Simulation summary

| Formula | Space group | Method | Remark | Heat of formation [eV/atom] |
|---|---|---|---|---|
| BaCaAu2 | P4/mmm | PET-OMat-S (machine-learned potential) | - | -0.73 |
| intermetallic Ti4PtZn | No. 65 | r²SCAN+SOC | - | -0.48 |
| intermetallic CaCu2Ag2 | No. 139 | PBEsol | - | -0.04 |
| In4GaP5 | I-4 | LDA | doubtful: it includes the strain energy of another functional's geometry | -0.25 |